{"formula": "Ta6C3N", "sg": "R3", "case": "(11-26) surface", "xc": "r2SCAN meta-GGA", "surface energy σ [J m⁻²]": 2.90}
{"formula": "Li₂MnSiS₄", "sg": "I4̄", "case": "(112) face", "xc": "r2SCAN meta-GGA", "surface energy σ [J m⁻²]": 0.66}
{"formula": "YCu₂Si₂", "sg": "I4/mmm", "case": "(112) face", "xc": "r2SCAN meta-GGA", "surface energy σ [J m⁻²]": 1.54}
{"formula": "pyrochlore cadmium pyroantimonate", "case": "(211) face", "xc": "r2SCAN meta-GGA", "surface energy σ [J m⁻²]": 1.82}
{"formula": "Cu₃HfTe₄", "sg": "P4̄3m", "case": "(311) face", "xc": "r2SCAN+rVV10", "surface energy σ [J m⁻²]": 0.66}
{"formula": "BaAg₈Al₄", "sg": "I4/mmm", "case": "(101) face", "xc": "r2SCAN meta-GGA", "surface energy σ [J m⁻²]": 0.87}
{"formula": "Y4PtIn", "sg": "F-43m", "case": "(511) surface", "xc": "r2SCAN meta-GGA", "surface energy σ [J m⁻²]": 1.20}
{"formula": "Cu₂ZnGeTe₂S₂", "sg": "P1", "case": "(1̄11) face", "xc": "r2SCAN+rVV10", "remark": "may be polar", "surface energy σ [J m⁻²]": 0.59}